{"formula": "gas-phase dissociative ionization e⁻ + RhCp(CO)(thf) → Rh(CO)(thf) + Cp⁺ + 2 e⁻", "case": "thf: tetrahydrofuran", "xc": "PBE0-D3(BJ)//ωB97X-D3(BJ)", "remark": "not checked against measurements", "0 K thermochemical limit for the reaction [eV]": 11.07}
{"formula": "gas-phase dissociative electron attachment e⁻ + ScCl3(SMe2) → ScCl2(SMe2)⁻ (as loosely held pieces) + Cl", "xc": "B2GP-PLYP-D3(BJ)//ωB97X-D3(BJ)", "remark": "not checked against measurements", "0 K thermochemical limit for the reaction [eV]": 4.97}
{"formula": "gas-phase dissociative electron attachment e⁻ + NbPhF4 → NbF4 + Ph⁻", "xc": "B2GP-PLYP-D3(BJ)//ωB97X-D3(BJ)", "remark": "not checked against measurements", "0 K thermochemical limit for the reaction [eV]": 1.92}
{"formula": "the gas-phase dissociative ionization e⁻ + Si(NMe2)3(OMe) → Si(NMe2)2(OMe) + NMe2⁺ (rearranged) + 2 e⁻", "xc": "r²SCAN-D4//ωB97X-D3(BJ)", "remark": "not checked against measurements", "0 K thermochemical limit for the reaction [eV]": 9.87}
{"formula": "the gas-phase dissociative electron attachment e⁻ + AsMe2(tBu) → AsMe(tBu)⁻ + CH3", "xc": "r²SCAN-D4//ωB97X-D3(BJ)", "remark": "not checked against measurements", "0 K thermochemical limit for the reaction [eV]": 1.74}
{"formula": "gas-phase dissociative ionization e⁻ + ZrF3(NMe2) → ZrF3⁺ + NMe2 + 2 e⁻", "xc": "CCSD(T)//ωB97X-D3(BJ)", "remark": "not checked against measurements", "0 K thermochemical limit for the reaction [eV]": 11.90}
{"formula": "the gas-phase dissociative ionization e⁻ + BCpMe2 → BMe2 + Cp⁺ + 2 e⁻", "xc": "B2GP-PLYP-D3(BJ)//ωB97X-D3(BJ)", "remark": "not checked against measurements", "0 K thermochemical limit for the reaction [eV]": 11.83}
{"formula": "gas-phase dissociative ionization e⁻ + SnEt4 → SnEt3 + C2H5⁺ + 2 e⁻", "xc": "CCSD(T)//ωB97X-D3(BJ)", "remark": "not checked against measurements", "0 K thermochemical limit for the reaction [eV]": 10.91}
{"formula": "gas-phase dissociative electron attachment e⁻ + InMe(NMe3) → In(NMe3)⁻ (as loosely held pieces) + CH3", "xc": "CCSD(T)//ωB97X-D3(BJ)", "remark": "not checked against measurements", "0 K thermochemical limit for the reaction [eV]": 2.27}
{"formula": "heterolytic Ti–iPr cleavage of gas-phase Ti(iPr)Cl3 by electron impact, yielding TiCl3⁻ and the 2-propyl cation with the electron scattered", "xc": "CCSD(T)//ωB97X-D3(BJ)", "remark": "not checked against measurements; some of this molecule's thresholds have a large triples correction", "0 K thermochemical limit for the reaction [eV]": 7.72}
{"formula": "gas-phase dissociative ionization e⁻ + TiCp(NH2)2 → TiCp(NH2)⁺ + NH2 + 2 e⁻", "xc": "CCSD(T)//ωB97X-D3(BJ)", "remark": "not checked against measurements", "0 K thermochemical limit for the reaction [eV]": 10.06}
{"formula": "gas-phase dissociative ionization e⁻ + ScH(NMe2)2 → ScH(NMe2)⁺ + NMe2 + 2 e⁻", "xc": "CCSD(T)//ωB97X-D3(BJ)", "remark": "not checked against measurements", "0 K thermochemical limit for the reaction [eV]": 9.89}
{"formula": "gas-phase dissociative ionization e⁻ + Co(vtms)(CO)2(NO) → Co(vtms)(CO)(NO) + CO⁺ + 2 e⁻", "case": "vtms: vinyltrimethylsilane", "xc": "B2GP-PLYP-D3(BJ)//ωB97X-D3(BJ)", "remark": "not checked against measurements", "0 K thermochemical limit for the reaction [eV]": 15.32}
{"formula": "gas-phase ion-pair formation e⁻ + HfF4(NCMe) → HfF4⁻ + MeCN⁺ + e⁻", "case": "NCMe: acetonitrile", "xc": "CCSD(T)//ωB97X-D3(BJ)", "remark": "not checked against measurements", "0 K thermochemical limit for the reaction [eV]": 12.55}
{"formula": "gas-phase ion-pair formation e⁻ + BMe2(OPh) → BMe2⁺ + OPh⁻ + e⁻", "xc": "ωB97M-V//ωB97X-D3(BJ)", "remark": "not checked against measurements", "0 K thermochemical limit for the reaction [eV]": 8.77}
{"formula": "the gas-phase dissociative ionization e⁻ + NiCl2(tmeda) → NiCl2 + tmeda⁺ + 2 e⁻", "case": "tmeda: tetramethylethylenediamine", "xc": "r²SCAN-D4//ωB97X-D3(BJ)", "remark": "not checked against measurements", "0 K thermochemical limit for the reaction [eV]": 8.92}
{"formula": "gas-phase dissociative ionization e⁻ + AlF3(PMe3) → AlF3⁺ + PMe3 + 2 e⁻", "xc": "CCSD(T)//ωB97X-D3(BJ)", "remark": "not checked against measurements", "0 K thermochemical limit for the reaction [eV]": 16.04}
{"formula": "gas-phase dissociative ionization e⁻ + SnMe3(NiPr2) → SnMe2(NiPr2)⁺ + CH3 + 2 e⁻", "xc": "r²SCAN-D4//ωB97X-D3(BJ)", "remark": "not checked against measurements", "0 K thermochemical limit for the reaction [eV]": 8.35}
{"formula": "the gas-phase ion-pair formation e⁻ + OsOF4 → OsF4⁻ + O⁺ + e⁻", "xc": "CCSD(T)//ωB97X-D3(BJ)", "remark": "not checked against measurements; a large triples correction", "0 K thermochemical limit for the reaction [eV]": 14.20}
{"formula": "gas-phase dissociative electron attachment e⁻ + LaCl2(OtBu) → LaCl2⁻ + OtBu", "xc": "ωB97M-V//ωB97X-D3(BJ)", "remark": "not checked against measurements", "0 K thermochemical limit for the reaction [eV]": 3.88}
{"formula": "gas-phase dissociative ionization e⁻ + TiH(vinyl)3 → TiH(vinyl)2 + C2H3⁺ + 2 e⁻", "xc": "r²SCAN-D4//ωB97X-D3(BJ)", "remark": "not checked against measurements", "0 K thermochemical limit for the reaction [eV]": 11.53}
{"formula": "dissociative electron ionisation of an isolated YCl2(NiPr2) molecule giving neutral YCl(NiPr2), Cl⁺ and 2 outgoing electrons", "xc": "ωB97M-V//ωB97X-D3(BJ)", "remark": "not checked against measurements", "0 K thermochemical limit for the reaction [eV]": 18.53}
{"formula": "gas-phase dissociative electron attachment e⁻ + SbPhCl2 → SbCl2⁻ + Ph", "xc": "CCSD(T)//ωB97X-D3(BJ)", "remark": "not checked against measurements; a ground state's spin is unsure", "0 K thermochemical limit for the reaction [eV]": 1.08}
{"formula": "gas-phase dissociative electron attachment e⁻ + GaMe3(py) → GaMe3⁻ + pyridine", "case": "py: pyridine", "xc": "ωB97M-V//ωB97X-D3(BJ)", "remark": "not checked against measurements", "0 K thermochemical limit for the reaction [eV]": 0.96}
{"formula": "gas-phase dissociative electron attachment e⁻ + Se(NH2)(NHtBu) → Se(NH2) + NHtBu⁻", "xc": "CCSD(T)//ωB97X-D3(BJ)", "remark": "not checked against measurements", "0 K thermochemical limit for the reaction [eV]": 1.43}
{"formula": "gas-phase dissociative ionization e⁻ + TiCp(OMe) → Ti(OMe)⁺ + Cp + 2 e⁻", "xc": "CCSD(T)//ωB97X-D3(BJ)", "remark": "not checked against measurements", "0 K thermochemical limit for the reaction [eV]": 10.90}
{"formula": "gas-phase dissociative ionization e⁻ + SbH2(NEt2) → SbH2⁺ + NEt2 + 2 e⁻", "xc": "ωB97M-V//ωB97X-D3(BJ)", "remark": "not checked against measurements", "0 K thermochemical limit for the reaction [eV]": 10.59}
{"formula": "the gas-phase dissociative electron attachment e⁻ + WOCl4(thf) → WOCl3(thf)⁻ + Cl", "case": "thf: tetrahydrofuran", "xc": "PBE0-D3(BJ)//ωB97X-D3(BJ)", "remark": "not checked against measurements; a ground state's spin is unsure", "0 K thermochemical limit for the reaction [eV]": 1.20}
{"formula": "gas-phase ion-pair formation e⁻ + Zr(tBu)(OMe)3 → Zr(OMe)3⁺ + tBu⁻ + e⁻", "xc": "B2GP-PLYP-D3(BJ)//ωB97X-D3(BJ)", "remark": "not checked against measurements", "0 K thermochemical limit for the reaction [eV]": 8.62}
{"formula": "gas-phase ion-pair formation e⁻ + Me2NNH2 → NMe2⁺ (rearranged) + NH2⁻ + e⁻", "case": "parent molecule: 1,1-dimethylhydrazine", "xc": "PBE0-D3(BJ)//ωB97X-D3(BJ)", "remark": "not checked against measurements", "0 K thermochemical limit for the reaction [eV]": 7.83}
{"formula": "gas-phase DEA channel NbF5(py) + e⁻ → NbF5⁻ + py", "case": "py: pyridine", "xc": "B2GP-PLYP-D3(BJ)//ωB97X-D3(BJ)", "remark": "not checked against measurements", "0 K thermochemical limit for the reaction [eV]": -0.46}
{"formula": "gas-phase dissociative ionization e⁻ + GaMe2(hmds) → GaMe2⁺ + hmds + 2 e⁻", "case": "hmds: bis(trimethylsilyl)amido", "xc": "ωB97M-V//ωB97X-D3(BJ)", "remark": "not checked against measurements", "0 K thermochemical limit for the reaction [eV]": 10.03}